First-principles data

| formula | space group | functional | remark | heat of formation [eV/atom] | expt. |
|---|---|---|---|---|---|
| AgTlSe2 | I-4m2 | r2SCAN+D4 | - | -0.03 | - |
| CdIBr | P4/nmm | PET-OMat-S (machine-learned potential) | - | -0.49 | - |
| CdZnO2 | R-3m | MACE-MPA-0 (machine-learned potential) | - | -1.26 | - |
| CSi11 | P3m1 | MACE-MPA-0 (machine-learned potential) | - | 0.15 | - |
| ordered Sn0.25Ge0.5Si0.25O2 | Imm2 | r2SCAN | - | -2.06 | - |
| In5Al2As5Sb2 | R3m | PBEsol | - | -0.18 | - |
| AlB3N3P | P3m1 | SevenNet-l3i5 (machine-learned potential) | doubtful: it includes the strain energy of another functional's geometry | -0.15 | - |
| Hg7SSe6 | Imm2 | PBE+D3(BJ) | - | -0.26 | - |
| ordered Zr0.5Ti0.5Si0.5Ge0.5 | Pmmm | PBEsol | - | -0.56 | - |
| Ta2Si4C5 | R-3m | rVV10 | - | 0.01 | - |
| ZrSnO4 | P-4m2 | SevenNet-l3i5 (machine-learned potential) | - | -2.39 | - |
| LaCd2Ge2 | P-3m1 | RPBE | doubtful: it includes the strain energy of another functional's geometry | -0.32 | - |
| PdCoGaAl | P4mm | PBE | doubtful: it includes the strain energy of another functional's geometry | -0.54 | - |
| PtCu4 | Immm | WC | doubtful: it includes the strain energy of another functional's geometry | -0.07 | - |
| Ge2N2O | Cmc21 | LDA | - | -0.79 | - |
| InAuSe | P4/mmm | SevenNet-l3i5 (machine-learned potential) | - | 0.09 | - |
| PdGe | P63/mmc | PET-MAD-S 1.6 (machine-learned potential) | - | -0.07 | - |
| TaNbBi2 | Imm2 | LDA | - | 0.45 | - |
| BaPbSn2O6 | Amm2 | vdW-DF | - | -1.86 | - |
| TaIrO4 | Cmmm | PBEsol | doubtful: it includes the strain energy of another functional's geometry | -1.83 | - |
| MgLaYO4 | I4mm | PBE | doubtful: it includes the strain energy of another functional's geometry | -3.01 | - |
| Sr2HfSnO6 | P4/m | PBEsol | - | -2.93 | - |
| In4AlAs5 | R3m | PBEsol | - | -0.22 | - |
| Zr2PtCu | P4/mmm | PET-OMat-S (machine-learned potential) | - | -0.55 | - |
| WCrO6 | P4mm | PBE | - | -1.78 | - |
| Pr4CoCd | F-43m | PBE | - | -0.17 | - |
| PbGa2H2 | P-3m1 | PBE | - | 0.23 | - |
| NbIrCoNi | Pmmm | PBE | - | -0.36 | - |
| Sc3Al2BN6 | C2/m | r2SCAN | doubtful: it includes the strain energy of another functional's geometry | -1.38 | - |
| BaSO4 | Cmcm | WC | doubtful: it includes the strain energy of another functional's geometry | -2.30 | BaSO4 (Pnma): formation enthalpy = -1473.2 kJ/mol (298 K) |
| VSSe | P-3m1 | r2SCAN+rVV10 | doubtful: it includes the strain energy of another functional's geometry | -0.97 | - |
| Nb3CO2 | P-3m1 | LDA | doubtful: it includes the strain energy of another functional's geometry | -1.53 | - |